compound & symmetry & case & functional & remark & density of states within about 0.2 eV of the Fermi level [states/eV per atom] \\
\hline
In2NbHf5 (100) surface & I4/mmm, no. 139 & 10.8 Å thick & r2SCAN & - & 0.937 \\
WHfSi (100) surface & Pnma, no. 62 & 13.8 Å thick & mBEEF & - & 0.490 \\
Au3BaSi (100) surface & I4mm, no. 107 & 4.7 Å thick & r2SCAN+SOC & - & 0.571 \\
Rh4MoZr5 & P4/mmm, no. 123 & - & r2SCAN & - & 0.772 \\
BaCu2P2 & P4/nmm & (100) surface, 6.3 Å film & EV93 & - & 0.544 \\
CoAuSn4 & R-3m & (10-10) surface, 7.7 Å film & r2SCAN & - & 0.567 \\
Ga4Ag2PdBa (10-10) surface & R-3m, no. 166 & 3.8 Å thick & r2SCAN+D3(BJ)-ATM & doubtful & 0.472 \\
Mo3W5 (10-10) surface & R32, no. 155 & 4.1 Å thick & r2SCAN+SOC & - & 0.944 \\